HSE06 gives Mg2PbGe3Sn2Se8 (space group C2/m) a computed electronic band gap of 0.27 eV.